Simulation summary

| compound | space group | system | theory | remark | result |
|---|---|---|---|---|---|
| α-oxygen | C2/m | input structure in space group C2/m | rVV10 | - | theoretical VBM–CBM gap 1.49 eV |
| As1 F6 K2 Rb1 | Fm-3m | - | evGW@r²SCAN | - | theoretical smallest valence-to-conduction band gap at the same k-point 7.494 eV; median ħω of optical transitions 14.75 eV |
| C2 N1 Ti3 | Immm | pressure: 3 GPa | PBEsol | - | volume 9.6 A^3/atom |
| Cd3 Hg1 S4 | R3m | +1% (11-20) biaxial strain | SevenNet-0 (machine-learned potential) | - | energy relative to the unstrained structure 1.017 meV atom⁻¹; mean in-plane stress (negative in compression) 0.642 GPa |
| W2MoGe6 | C222 | - | WC | doubtful: it includes the strain energy of another functional's geometry | formation energy per atom -0.02 eV/atom |
| AuCu8 | I4/mmm | - | PBEsol | - | lowest ω_opt(Γ) (< 0 if imaginary) 109.1 1/cm |
| Al1 C2 Ge1 W4 | P-6m2 | - | PBEsol | - | formation energy per atom 0.04 eV/atom |
| MgNi2 | Pnma | - | PBEsol | - | Debye temperature derived from elastic moduli 439.6 K |